melt-quenched amorphous InGaZnO4 (quench rate 3 K/ps), O atom (bonded to 3 In and 1 Ga; 3.73 Å from the defect) at interstitial H (charge -1; as a hydroxyl; nearest metals Ga at 2.4 Å, In at 2.4 Å, Zn at 2.4 Å, In at 2.7 Å and Ga at 3.4 Å) by DFT-r2SCAN (remark: such values missed their lab check; a learned potential made the glass; metals trap two of the electrons, and in HSE06 such forms are almost never as stable as charge +1; includes a lasting rearrangement of the glass) → ¹⁷O QCC (C_Q) 2.81 MHz, electric field gradient asymmetry parameter 0.62